DFT results

β-Ga$_{1.75}$Al$_{0.25}$O$_3$/β-AlGa$_{0.75}$In$_{0.25}$O$_3$ heterojunction on a (010) β-Ga$_2$O$_3$ substrate by a dielectric-dependent hybrid+SOC -> electron barrier from the first layer into the second 0.361 eV, computed first layer's gap 5.24 eV, computed second layer's gap 5.73 eV
Zn0.625Cd0.375S0.5625Se0.4375/In0.125Al0.875As0.6875P0.3125 on GaAs(110) by HSE06+SOC (remark: this method failed a lab check: barrier for electrons) -> electron barrier from the first layer into the second 0.395 eV
ZnTe$_{0.125}$S$_{0.875}$/ZnSe$_{0.375}$S$_{0.625}$ heterojunction on a (001) Zn$_{0.9375}$Cd$_{0.0625}$S substrate by HSE06+SOC -> electron barrier from the first layer into the second 0.00834 eV, hole barrier from the first layer into the second 0.225 eV, computed first layer's gap 2.63 eV, computed second layer's gap 2.87 eV
Mg$_{0.75}$Zn$_{0.25}$S/MgS heterojunction on a (001) MgS substrate by HSE06+SOC -> electron barrier from the first layer into the second 0.162 eV, hole barrier from the first layer into the second 0.316 eV, computed first layer's gap 4.06 eV, computed second layer's gap 4.54 eV
InP/InSb$_{0.25}$P$_{0.75}$ heterojunction on a (001) InP substrate by HSE06+SOC -> electron barrier from the first layer into the second -0.0571 eV, hole barrier from the first layer into the second -0.618 eV, computed first layer's gap 1.38 eV, computed second layer's gap 0.709 eV
Ga$_{0.6875}$In$_{0.3125}$As/In$_{0.1875}$Al$_{0.375}$Ga$_{0.4375}$As heterojunction on a (001) In$_{0.125}$Al$_{0.875}$As substrate by HSE06+SOC -> electron barrier from the first layer into the second 0.459 eV, hole barrier from the first layer into the second 0.258 eV, computed first layer's gap 0.839 eV, computed second layer's gap 1.56 eV
Cd$_{0.8125}$Hg$_{0.1875}$Te/Zn$_{0.375}$Hg$_{0.625}$Te heterojunction on a (001) CdTe substrate by HSE06+SOC -> electron barrier from the first layer into the second -0.358 eV, hole barrier from the first layer into the second -0.274 eV, computed first layer's gap 0.919 eV, computed second layer's gap 0.287 eV
Ge$_{0.875}$Si$_{0.125}$/Ge$_{0.125}$Si$_{0.875}$ heterojunction on a (001) Si$_{0.75}$Ge$_{0.25}$ substrate by HSE06+SOC -> electron barrier from the first layer into the second -0.388 eV, hole barrier from the first layer into the second 0.730 eV, computed first layer's gap 0.654 eV, computed second layer's gap 0.997 eV
InP/Al$_{0.5}$In$_{0.5}$As heterojunction on a (110) InP substrate by HSE06+SOC -> electron barrier from the first layer into the second 0.220 eV, hole barrier from the first layer into the second -0.185 eV, computed first layer's gap 1.38 eV, computed second layer's gap 1.42 eV
ZnSe/Ge on Cd0.3125Mg0.6875S(110) by HSE06+SOC (remark: this method failed a lab check: barrier for electrons) -> electron barrier from the first layer into the second -0.130 eV; vs measured: the interface of Ge with ZnSe: conduction band offset = 0.51 eV (ZnSe's edge is the higher, average of several measurements, amorphous and crystalline Ge, photoemission)
Si0.5Ge0.5/Ge on Ge(110) by HSE06+SOC -> electron barrier from the first layer into the second 0.137 eV, hole barrier from the first layer into the second -0.295 eV, computed first layer's gap 0.874 eV, computed second layer's gap 0.716 eV
GaP/AlP heterojunction on a (110) GaP substrate by HSE06+SOC -> electron barrier from the first layer into the second -0.609 eV, hole barrier from the first layer into the second 0.584 eV, computed first layer's gap 2.22 eV, computed second layer's gap 2.19 eV; vs measured: the interface of AlP with GaP (zincblende): valence band offset = 0.55 eV (GaP's edge is the higher)
Al$_{0.9375}$In$_{0.0625}$P/Ga$_{0.625}$In$_{0.375}$P heterojunction on a (001) Al$_{0.5625}$Ga$_{0.4375}$As substrate by HSE06+SOC -> electron barrier from the first layer into the second 0.449 eV, hole barrier from the first layer into the second -0.419 eV, computed first layer's gap 1.90 eV, computed second layer's gap 1.93 eV
KTaO$_3$/KSb$_{0.5}$Ta$_{0.5}$O$_3$ heterojunction on a (001) GdScO$_3$ substrate by a dielectric-dependent hybrid+SOC (remark: this method failed a lab check: barrier for electrons) -> electron barrier from the first layer into the second 1.02 eV
In$_{0.3125}$Al$_{0.0625}$Ga$_{0.625}$As/In$_{0.125}$Al$_{0.75}$Ga$_{0.125}$As heterojunction on a (110) GaAs substrate by HSE06+SOC -> electron barrier from the first layer into the second 0.304 eV, hole barrier from the first layer into the second 0.462 eV, computed first layer's gap 1.03 eV, computed second layer's gap 1.80 eV
InSb$_{0.4375}$As$_{0.5625}$/Ga$_{0.8125}$Al$_{0.1875}$Sb heterojunction on a (001) InP$_{0.5}$Sb$_{0.5}$ substrate by HSE06+SOC (remark: a layer has next to no gap) -> electron barrier from the first layer into the second 0.727 eV, hole barrier from the first layer into the second -0.156 eV, computed first layer's gap 0.0342 eV, computed second layer's gap 0.606 eV
In0.5Ga0.5Sb/In0.0625Al0.4375Ga0.5Sb on In0.25Al0.75Sb(001) by HSE06+SOC -> electron barrier from the first layer into the second 0.454 eV, hole barrier from the first layer into the second 0.184 eV, computed first layer's gap 0.271 eV, computed second layer's gap 0.909 eV
Ga$_{0.8125}$Al$_{0.1875}$Sb/InP$_{0.125}$As$_{0.875}$ heterojunction on a (001) In$_{0.625}$Ga$_{0.375}$As substrate by HSE06+SOC -> electron barrier from the first layer into the second -1.03 eV, hole barrier from the first layer into the second 0.661 eV, computed first layer's gap 0.805 eV, computed second layer's gap 0.441 eV
GaN/In$_{0.1875}$Al$_{0.3125}$Ga$_{0.5}$N heterojunction on a (10−10) GaN substrate by HSE06+SOC -> electron barrier from the first layer into the second -0.155 eV, computed first layer's gap 3.22 eV, computed second layer's gap 3.18 eV
ZnO/Mg$_{0.1875}$Cd$_{0.25}$Zn$_{0.5625}$O heterojunction on a (10−10) ZnO substrate by HSE06+SOC -> electron barrier from the first layer into the second -0.301 eV, computed first layer's gap 2.47 eV, computed second layer's gap 2.31 eV
AlAs/GaAs0.75Sb0.25 on GaAs(001) by HSE06+SOC -> electron barrier from the first layer into the second -0.0489 eV, hole barrier from the first layer into the second -0.981 eV, computed first layer's gap 1.97 eV, computed second layer's gap 0.941 eV
CdS/Hg$_{0.5}$Zn$_{0.5}$S$_{0.3125}$Se$_{0.6875}$ heterojunction on a (110) InP substrate by HSE06+SOC -> electron barrier from the first layer into the second -0.463 eV, hole barrier from the first layer into the second -0.689 eV, computed first layer's gap 2.09 eV, computed second layer's gap 0.935 eV
AlSb/GaSb heterojunction on a (001) GaP$_{0.1875}$Sb$_{0.8125}$ substrate by HSE06+SOC -> electron barrier from the first layer into the second -0.102 eV, hole barrier from the first layer into the second -0.456 eV, computed first layer's gap 1.25 eV, computed second layer's gap 0.690 eV; vs measured: the interface of GaSb with AlSb: conduction band offset = 0.51 eV (in size, (100) face, AlSb on GaSb(100), photoemission), valence band offset = 0.4 eV (GaSb's edge is the higher, superlattice)
LaScO$_3$/PbTi$_{0.75}$Zr$_{0.25}$O$_3$ heterojunction on a (001) BiScO$_3$ substrate by a dielectric-dependent hybrid+SOC (remark: this method failed a lab check: barrier for electrons) -> electron barrier from the first layer into the second -2.68 eV